| Formula | Case | Theory | Remark | Initial-state ΔBE(O 1s) vs. the O mean in the defect-free film [eV] | Initial-state contribution to the O 1s binding energy shift, referenced to the same atom with no defect present [eV] |
|---|---|---|---|---|---|
| low-density amorphous InGaZnO$_{4}$ (5.24 g/cm³) | O atom (bonded to 2 Ga and 1 Zn; 2.69 Å from the defect) at an O vacancy holding one H (charge -1; as H on metal; the missing O was bonded to 1 In, 2 Ga and 1 Zn; nearest metals Zn at 1.6 Å, In at 2.0 Å, Ga at 2.3 Å, In at 3.2 Å and Ga at 3.4 Å) | r²SCAN | not checked against measurements; a learned potential made the glass; it may ionize in a larger cell; metals trap two of the electrons, and in HSE06 such forms are almost never as stable as charge +1; without the cell's charged background, about 0.2 eV higher per unit of positive charge; with the core hole its sign may differ | -0.10 | -0.02 |